Crystal  Symmetry  System  Functional  Remark  Result  observed
amorphous oxide with a metal composition of In:Ga:Zn = 1:1:4  -  O atom (bonded to 1 In and 2 Zn; to 2 In and 2 Zn without the defect; 1.70 Å from the defect) at interstitial H (charge +1; as a hydroxyl; nearest metals Zn at 2.4 Å, In at 2.5 Å, Zn at 2.5 Å, In at 2.6 Å and Zn at 2.7 Å)  LAK on r²SCAN geometries  such values missed their lab check; a learned potential made the glass; includes a lasting rearrangement of the glass  quadrupole coupling C_Q of ¹⁷O 2.75 MHz  -
BN  F-43m  interstitial Pt  r²SCAN  the guest may have taken a host atom's site  distance from the Pt atom to its nearest neighbour, B (charge +1) 1.88 Å; distance from the Pt atom to its nearest neighbour, B (charge 0) 1.86 Å; distance from the Pt atom to its nearest neighbour, N (charge -1) 1.91 Å  -
polar orthorhombic (Pca21) Hf0.25Zr0.75O2 with Ga on 6.25% of the cation sites and compensating vacancies on 1.56% of the O sites  -  stress-free, one quasi-random Zr23Hf7Ga2O63 cell, lowest unconstrained path found for polarization reversal in 32 formula units  LDA  not checked against measurements  switching barrier 29.1 meV per formula unit  -
amorphous In-Ga-Zn oxide (In:Ga:Zn = 1:3:6)  -  O atom (bonded to 1 In, 1 Ga and 2 Zn; 2.56 Å from the defect) at an O vacancy with one H 2.9 Å away (charge -1; as H on metal; the missing O was bonded to 1 Ga and 2 Zn; the metals nearest to the vacant site are Ga at 1.5 Å, Zn at 1.7 Å, Zn at 1.8 Å, Zn at 2.7 Å and Ga at 3.3 Å)  r²SCAN  such values missed their lab check; a learned potential made the glass; metals trap two of the electrons, and in HSE06 such forms are almost never as stable as charge +1  quadrupole coupling C_Q of ¹⁷O -2.60 MHz; field-gradient asymmetry η 0.46  -
atomic O on Rh (111) pre-dosed with MeCp at 1.9 nm⁻²  -  lateral cell area: 1.57 nm²  rev-vdW-DF2  this method missed its lab check on clean surfaces  formation energy (against H2O(g) and H2(g)) 0.22 eV  -
Hf0.5Zr0.5O2 with the monoclinic P21/c structure, Mg acceptors on 6.25% of the cation sublattice, O-site vacancies (3.12%) providing charge compensation  -  epitaxial constraint: polar phase (111), biaxial strain -2%, orientation of lowest energy for this phase, 1 SQS, Hf15Zr15Mg2O62  HSE06 on r²SCAN+rVV10 geometries  not checked against measurements; the monoclinic phase is strongly distorted  energy relative to the polar Pca21 film -23.7 meV per formula unit  -
amorphous HfO2 (6.7 OH per nm²) after substitution of Cl for OH at 3.3 per nm²  -  recoil ejection of HfCl from the surface, outward-normal kick to the whole HfCl group incl. shared ligands, 5 Hf-O, 1 Hf-Cl and 1 Cl-Hf bonds to the surface, Hf 3.39 Å below the highest atom, 1.19 nm² cell, 0 K, one trajectory, 14.33 eV recoil, departing fragment = kicked atoms plus ligands that stayed on them, minus any that broke away  r²SCAN molecular dynamics  may be off, as the trajectory didn't conserve energy well; a learned potential made the glass  force pulling the departing fragment back (at 14.8 fs) 7.17 eV/Å; force pulling the departing fragment back (at 31.3 fs) 7.24 eV/Å; force pulling the departing fragment back (at 52.3 fs) 4.79 eV/Å; force pulling the departing fragment back (at 77.8 fs) 2.14 eV/Å; force pulling the departing fragment back (at 107.8 fs) 1.33 eV/Å; force pulling the departing fragment back (at 140.8 fs) 0.88 eV/Å  -
amorphous In-Ga-Zn oxide (In:Ga:Zn = 1:4:1)  -  O atom (bonded to 2 Ga and 1 Zn; 4.00 Å from the defect) at an O vacancy (charge 0; the missing O was bonded to 2 Ga and 1 Zn; nearest metals Ga at 1.5 Å, Ga at 1.6 Å, Zn at 2.2 Å, Zn at 3.6 Å and Zn at 3.6 Å)  r²SCAN  such values missed their lab check; a learned potential made the glass  quadrupole coupling C_Q of ¹⁷O 5.72 MHz; field-gradient asymmetry η 0.39  -
R3m γ-InSe with 2% N_Se (N concentration 3.4×10²⁰ cm⁻³)  -  bulk layered host, neutral dopants in periodic supercell geometry at the site neighboring 3 In (bottom half of the layer in z), lattice held at undoped r2SCAN+rVV10 values, site sym. 3m, w/o SOC  r²SCAN on r²SCAN+rVV10 geometries  not checked against measurements; another form is close in energy, and other methods may prefer it; its carriers are neither clearly free nor bound; the valence band edge is ill-defined  calculated mean energy of the minority-spin N p level in the gap (above the valence band edge) 0.14 eV; calculated bottom of the minority-spin N p level in the gap (above the valence band edge) 0.08 eV; calculated top of the minority-spin N p level in the gap (above the valence band edge) 0.18 eV; filling of the minority-spin N p level in the gap 2.0 %; share on N of the minority-spin N p level in the gap 36 %  -
clean diamond(001)-2×1  -  neutral N atom on C's site, 1.01 nm² cell  rev-vdW-DF2//r²SCAN+rVV10  r2SCAN+rVV10 missed its lab check; a carrier lies partly on the slab's underside; a structure isn't fully relaxed; includes a rearrangement of the surface; its electronic state is in doubt; the reference's carrier lies at the surface, so it depends on that one's depth  segregation energy from the ninth atomic layer to the third atomic layer (under a dimer row) (negative if favourable) -1.85 eV  -
the gas-phase protolysis Ga(CH3)2(OH) + H2O → Ga(CH3)(OH)2 + CH4  -  -  ωB97X-D3(BJ)  -  reaction entropy at 298 K and 1 bar -17.6 J/(mol K); zero-point contribution to the reaction enthalpy 4.2 kJ/mol  -
amorphous oxide with a metal composition of In:Ga:Zn = 2:3:1  -  Ga atom (bonded to 4 O; 3.83 Å from the defect) at an O vacancy holding one H (charge -1; as H on metal; the missing O was bonded to 2 In, 1 Ga and 1 Zn; nearest metals In at 1.7 Å, Zn at 2.2 Å, Ga at 2.3 Å, In at 3.1 Å and Ga at 3.4 Å)  r²SCAN  not checked against measurements; a learned potential made the glass; it may ionize in a larger cell; metals trap two of the electrons, and in HSE06 such forms are almost never as stable as charge +1; without the cell's charged background, about 0.2 eV higher per unit of positive charge; with the core hole its sign may differ  initial-state Ga 1s binding-energy shift (relative to its element's mean in the defect-free film) -0.01 eV; initial-state Ga 1s binding-energy shift (relative to the same atom without the defect) 0.19 eV  -
amorphous oxide with a metal composition of In:Ga:Zn = 5:1:3  -  O atom (bonded to 2 In and 1 Zn at 1.91 to 2.02 Å), defect-free, melt-quenched sample 5  LAK on r²SCAN geometries  such values missed their lab check; a learned potential made the glass  quadrupole coupling C_Q of ¹⁷O 5.17 MHz  -
amorphous oxide with a metal composition of In:Ga:Zn = 3:1:1  -  O atom (of a hydroxyl; neighbours Zn at 2.05 Å (which has 5 O), In at 2.21 Å (5 O), In at 2.50 Å (7 O); H at 0.979 Å; 0.98 Å from the defect) at interstitial H (charge -1; as a hydroxyl; nearest metals Zn at 2.6 Å, In at 2.9 Å, In at 2.9 Å, Ga at 3.0 Å and In at 3.1 Å)  LAK ΔSCF on r²SCAN geometries  a learned potential made the glass; it may ionize in a larger cell; metals trap two of the electrons, and in HSE06 such forms are almost never as stable as charge +1; without the cell's charged background, about 0.2 eV higher per unit of positive charge  core-level O 1s binding-energy shift (relative to its element's mean in the defect-free film) 0.45 eV  -
Co  P63/mmc  (30-31) surface, unreconstructed, terrace ending in a close pair of planes, vicinal to (10-10), second lowest-energy edge termination in PBEsol, whose least coordinated atom is Co with 6 neighbours  RPBE on rescaled PBEsol geometries  not checked against measurements  surface energy 2.3 J/m2  Co (Fm-3m): mean surface energy 1.95 J/m² (solid-vapour, near melting point)
substitutional Cl on the O site in amorphous In-Ga-O (In:Ga = 3:1)  -  -  HISS  a learned potential made the glass; not checked against measurements; a lower hop is often missed; one hop doesn't show how mobile it is  standard deviation over sites of the lowest single-hop barrier (charge +1, Cl moves to another place) 0.54 eV  -
Hf-N bond-breaking reaction in wet etching of an oxidized hafnium nitride surface (modeled as the cluster Hf(OH)3-NHHf(OH)3) by aqueous OH⁻  -  3 additional explicit water molecules, 1 M etchant, hydrolysis  r²SCAN-D4/SMD//B3LYP-D4  this method missed its lab check; includes the metal's uptake of water; the metal may hold too few waters; forms with a further bridge, which can be much lower, were left out  Gibbs energy of the reactant complex relative to the separated reactants (25 °C) -196.5 kJ/mol; Gibbs energy of the transition state relative to the separated reactants (Hf-N breaks, 25 °C) -144.8 kJ/mol; Gibbs energy of the product complex relative to the separated reactants (25 °C) -227.8 kJ/mol  -
a free-standing (-111) film of 6 cation layers cut from monoclinic (P21/c) Hf0.5Zr0.5O2  -  Hf and Zr in alternate planes, bare, doped with 1 Ta for Hf and 1 N for O per 44 Å² cell, dopants in the outermost cation layer  one-shot HSE06 on r²SCAN+rVV10 orbitals and geometries  not checked against measurements; the k-mesh can miss a band edge  ionisation energy (face near the dopants) 7.32 eV; ionisation energy (far face) 7.59 eV; electron affinity (face near the dopants) 2.30 eV; electron affinity (far face) 2.57 eV; calculated band gap (counting any surface states) 5.0 eV  -
clean anatase-TiO2(101) slab  -  N atom (bonded to N and O) of intact adsorbed N2O, adsorbed at a surface density of 0.86 × 10¹⁴ per cm²  r²SCAN on r²SCAN+rVV10 geometries  -  Bader charge of N (ground state) 0.02 e  -
reaction Al(N(CH3)2)3* + Ni(tmeda)Cl2* → Al(N(CH3)2)3Cl* + Ni(tmeda)Cl* on Al-terminated NiAl(100)  -  tmeda: tetramethylethylenediamine  r²SCAN+rVV10//rev-vdW-DF2  the same calculation in rev-vdW-DF2 missed its lab check; a much lower path may exist  activation barrier from the separately adsorbed reactants 2.50 eV  -
amorphous oxide of In and Zn in the atomic ratio 1:5  -  In atom (bonded to 5 O; 3.37 Å from the defect) at an O vacancy holding two H (charge +2; as one H on metal and a hydroxyl; the missing O was bonded to 4 Zn; nearest metals Zn at 1.9 Å, Zn at 2.0 Å, Zn at 2.2 Å, Zn at 2.4 Å and Zn at 2.7 Å)  r²SCAN  not checked against measurements; a learned potential made the glass; without the cell's charged background, about 0.2 eV higher per unit of positive charge; with the core hole its sign may differ  initial-state In 1s binding-energy shift (relative to its element's mean in the defect-free film) 0.20 eV; initial-state In 1s binding-energy shift (relative to the same atom without the defect) 0.01 eV  -
gas-phase dissociative ionization e⁻ + PMe2(NHtBu) → PMe(NHtBu)⁺ + CH3 + 2 e⁻  -  -  CCSD(T)//ωB97X-D3(BJ)  not checked against measurements  thermochemical threshold energy at 0 K 9.09 eV  -
uncovered (10-10) surface of beta-phase Si3N4  -  etch step COF2(g) → COF (on 1 N) + F (on 1 Si) (COF2 breaking its C-F bond), 1.32 nm² slab model  HSE06-D3(BJ)//r²SCAN+rVV10  not checked against measurements; a higher saddle may lie on the way; a lower path may exist  activation barrier (from the adsorbed state) 0.89 eV; transition-state energy (relative to the separated reactants) -0.06 eV; reverse barrier 1.83 eV  -
freestanding ZrO2 membrane with (-111) faces and 6 cation layers, derived from the monoclinic P21/c polymorph  -  with 2 H2O taken up on each face, doped with 1 La for Zr and 1 interstitial H per 44 Å² cell, dopants in the outermost cation layer  PBEsol on r²SCAN+rVV10 geometries  not checked against measurements; sensitive to the arrangement of H  change on doping in the vacuum-level step (face near the dopants minus far face) -0.63 eV  -